Q: What does PBEsol+DMFT give for tetragonal LaRuFeP2(100) surface in I-4m2 (3.9 Å film)?
A: The maximum dynamically screened moment of a d shell in the paramagnetic state is 1.735 μB, the maximum instantaneous local moment of a d shell is 2.219 μB and the QP mass enhancement is 3.346.

Task: estimate the r2SCAN+D3(BJ) result for trigonal CdHg2Te3 in P3m1.
Answer: computed HOMO-LUMO gap 0.000 eV

Q: What does sX-LDA give for rhombohedral ZnSnF6(10-10) surface in R-3 (6.0 Å film)?
A: The computed E_g (direct) is 4.739 eV.

Task: estimate the SevenNet-0 (machine-learned potential) result for Zr4Nb2Fe3Zn3 in C2/m.
Answer: E_f -0.2 eV per atom

Task: estimate the r2SCAN+rVV10+SOC result for orthorhombic Ca2In3(100) surface in Fdd2 (10.8 Å film) (remark: doubtful: it includes the strain energy of another functional's geometry).
Answer: E_surf 0.9 J m-2

Q: What does HISS give for monoclinic ZrS2(100) surface in P2_1/m (14.4 Å film)?
A: The EA is 4.6 eV.

Task: estimate the PBEsol result for a neutral O interstitial in Ti5Co3 in P63/mcm (32-atom cell, Ti-rich).
Answer: formation energy E_f -5.9 eV

Q: What does HSE06 give for monoclinic Ba2Sr3SnS6 in C2?
A: The volumetric mass density is 4.048 g/cc, the mean nearest-neighbor separation is 2.968 Å, the unit-cell edge length a is 7.547 Å, the length of lattice vector b is 13.02 Å, the unit-cell parameter c is 7.503 Å and the ∠(a, c) of the conventional cell is 109.3 deg.

Q: What does HSE06 give for TiNiSi-type MnNiGe(010) surface (7.3 Å film)?
A: The computed E_gap is 0.0 eV.

Task: estimate the r2SCAN result for MgLa14Bi in P4/mmm.
Answer: mean density of states in a window of roughly ±0.4 eV centred on E_F 1.349 states/eV per atom

Q: What does r2SCAN give for trigonal Ta8Nb4Si4C15P in P3m1?
A: The unit-cell edge length a is 6.606 Å and the unit-cell parameter c is 11.44 Å.

Q: What does PBEsol+U give for rhombohedral PdNiF6(11-20) surface in R-3 (12.3 Å film) (remark: doubtful: it includes the strain energy of another functional's geometry)?
A: The E_surf is 0.9 J m-2.